First-principles data

rev-vdW-DF2 gives SiH₂I₂ on Ni/Si-terminated NiSi(111) with preadsorbed acac (1.9 nm⁻²) (1.54 nm² cell, acac: acetylacetonate) a longest I-Si bond length in the adsorbate of 2.48 angstrom and a Si–H bond length in the adsorbate of 1.48 angstrom.